Simulation summary

Formula & System & Functional & Remark & Result \\
\hline
self-trapped holes (a peroxide at charge +2) in amorphous InGaZnO4 (cooled at 270 K/ps) & on atoms within a few Å of an O site at the top of the valence band, originally bonded to Zn at 1.84 Å, Ga at 1.89 Å, Zn at 1.92 Å, Fermi level at the conduction band minimum, against the perfect film & HSE06 (relaxed in HSE06) & a learned potential made the glass; not checked against measurements, and a related check on crystals missed; one site in one model & formation energy (charge +2) 3.35 eV; formation energy (charge +1) 1.72 eV \\
amorphous gallium-zinc oxide (1:1 Ga:Zn) & H atom (neighbours Ga at 1.57 Å (which has 3 O), Ga at 2.18 Å (4 O); nearest O at 2.40 and 2.69 Å) at interstitial H (charge -1; as H on metal; nearest metals Ga at 1.6 Å, Ga at 2.2 Å, Ga at 3.0 Å, Zn at 3.1 Å and Zn at 3.3 Å) & HSE06 on r2SCAN geometries & such values missed their lab check, which had only other elements; a learned potential made the glass; usually not the lowest form at this charge & quadrupole coupling C_Q of ²H 0.080 MHz; field-gradient asymmetry η 0.09 \\
Se adatom on a freestanding 1T-phase ZrSe2 monolayer & - & dielectric-dependent range-separated hybrid r2SCAN & such values missed their lab check & transition level above valence band (+2/0) 0.12 eV; transition level below conduction band (+2/0) 1.70 eV; transition level relative to the vacuum level (+2/0) -6.37 eV; transition level above valence band (0/-2) 1.51 eV; transition level below conduction band (0/-2) 0.32 eV; transition level relative to the vacuum level (0/-2) -4.99 eV \\
zinc blende Al0.75Sc0.25N with Zr on 18.8% of the cation sites and compensating vacancies on 6.25% of the cation sites & stress-free, one quasi-random Al24Sc12Zr9N48 cell & r2SCAN meta-GGA & not checked against measurements & energy relative to the wurtzite phase 149.6 meV per formula unit \\
amorphous In-Ga-Zn oxide (In:Ga:Zn = 3:1:2) & In atom (bonded to 5 O; 2.58 Å from the defect) at interstitial H (charge +1; as a hydroxyl; nearest metals Ga at 2.4 Å, In at 2.6 Å, In at 2.6 Å, Zn at 2.7 Å and In at 2.8 Å) & LAK on r2SCAN geometries & such values missed their lab check, which had only other elements; a learned potential made the glass; the sign means little, as η is near 1 & quadrupole coupling C_Q of ¹¹⁵In 164 MHz \\
amorphous phase of In-Ga-Zn-O with 1:2:1 cation stoichiometry & O atom (bonded to 1 In and 2 Ga at 1.88 to 2.04 Å), sample 4, generated by quenching, no defect introduced & r2SCAN with semicore states & such values missed their lab check; a learned potential made the glass & quadrupole coupling C_Q of ¹⁷O 3.62 MHz \\
hydroxylated (-111) surface of monoclinic ZrO2, with 4.5 bridging OH groups per nm² & reaction O-H* + Ru(PhEt)(Et-chd) → O-Ru(PhEt)(Et-chd·H)* (Ru(PhEt)(Et-chd) = (1-ethyl-1,4-cyclohexadiene)(ethylbenzene)ruthenium), 1.33 nm² periodic slab model & r2SCAN+rVV10 & not checked against measurements & reaction energy (from the separated reactants to the adsorbed products) -0.36 eV \\
a single W adatom on Mo(110) with Si in a quarter of its top layer & - & transition-state theory on RPBE with r2SCAN+rVV10's prefactor & not checked against measurements; the added element's arrangement is assumed; the prefactor is assumed, and may be tenfold off & rate per path of exchange with a surface atom (25 °C) 12 s⁻¹; rate per path of exchange with a surface atom (100 °C) 2400 s⁻¹; rate per path of exchange with a surface atom (250 °C) 970000 s⁻¹; rate per path of exchange with a surface atom (400 °C) 2.8e+07 s⁻¹ \\
gaseous Zn2Cl4 in the saturated vapor over solid ZnCl2 & framework structure, space group I-42d, 2 formula units per primitive cell & rev-vdW-DF2 & this method missed its lab check on differences between like compounds; melting and decomposition are ignored; this functional's sublimation energies depend on the pseudopotentials & mole fraction (at the temperature where the vapor pressure is 1 Torr) 0.0028 \\
amorphous SiO2 with 4.1 OH per 100 Å² of surface & reaction O-H* + CoCp(CO)2 → O-Co(CO)2* + CpH (CoCp(CO)2 = dicarbonyl(cyclopentadienyl)cobalt), A = 1.45 nm², P = 10 Pa & transition-state theory on rev-vdW-DF2//r2SCAN+rVV10 & not checked against measurements; one patch of a glass that a learned potential made; other bonds change too; the slab has a lower form & Arrhenius activation energy of desorption of the gaseous product (250 °C) 0.38 eV; log10 of the rate constant of desorption of the gaseous product in s⁻¹ (250 °C) 12.5 \\
the gas-phase reaction HfCl4 + HOSiH2OSiH2OH → Hf(OSiH2OSiH2OH)Cl3 + HCl & path: direct proton transfer from the second OH; second reactant: a molecular model of a pair of neighbouring silanols; surface modeled: silica & transition-state theory with Eckart tunneling on CCSD(T)//ωB97X-D3(BJ) & not checked against measurements; overstated, as the saddle lies below the reactants; its basis overbinds saddles with such heavy atoms, so the barrier is probably too low & log10 of the rate constant in cm³ molecule⁻¹ s⁻¹ (100 °C, high-pressure limit) -9.6; log10 of the rate constant in cm³ molecule⁻¹ s⁻¹ (200 °C, high-pressure limit) -9.7; log10 of the rate constant in cm³ molecule⁻¹ s⁻¹ (300 °C, high-pressure limit) -10.3; log10 of the rate constant in cm³ molecule⁻¹ s⁻¹ (400 °C, high-pressure limit) -11.0 \\
gas-phase dissociation SnHMe3 → SnHMe2 + CH3 & - & ωB97M-V//ωB97X-D3(BJ) & not checked against measurements & bond dissociation energy at 0 K 2.96 eV \\
t-ZrO2:Ba (P42/nmc) with 6.25% Ba on the cation sublattice and 3.12% charge-compensating V_O on the O sublattice & film constrained in plane to the (001) net of the polar phase, biaxially strained by -2%, own lowest-energy orientation, alloy modeled by one Zr30Ba2O62 SQS & r2SCAN+rVV10 & the tetragonal cell is distorted, and is tetragonal only on average & mean Bader charge of Ba 1.55 e; mean Bader charge of Zr 2.68 e; mean Bader charge of O -1.35 e \\
cubic diamond (carbon) & Ti_C center, charge -1, spin 1/2, about D2d symmetry, nucleus: C with 4 C at 1.52 to 1.54 Å, 5.06 Å from the atom with the most spin, mean of 8 alike & DD-PBE0 on HSE06 geometries & - & isotropic ¹³C hyperfine coupling a 2.37 MHz; axial ¹³C hyperfine coupling b (A∥ = a + 2b) 0.08 MHz; net spin on the atom (in its Voronoi cell) 0.001 electrons \\
gallium(III) nitride & Li_i center, net charge +1 per defect, number density 1 x 10^20/cm^3, scattering by free charge carriers excluded & r2SCAN + T-matrix and Boltzmann transport & this method missed its lab check on dopants that give free carriers; the defect's scattering is probably a little low & mean phonon-defect scattering rate (1 THz) 0.020 ns⁻¹; mean phonon-defect scattering rate (1.5 THz) 0.11 ns⁻¹; mean phonon-defect scattering rate (2 THz) 0.37 ns⁻¹; mean phonon-defect scattering rate (3 THz) 2.4 ns⁻¹; mean phonon-defect scattering rate (4 THz) 16 ns⁻¹; mean phonon-defect scattering rate (6 THz) 58 ns⁻¹ \\
gaseous Ag(NH3) & name: amminesilver & B2GP-PLYP-D3(BJ)//ωB97X-D3(BJ) & not checked against measurements & vertical ionization energy 6.03 eV; adiabatic ionization energy 5.86 eV; vertical electron affinity 0.52 eV; adiabatic electron affinity (the anion is in loosely held pieces) 1.14 eV; anion vertical detachment energy (the anion is in loosely held pieces) 1.37 eV \\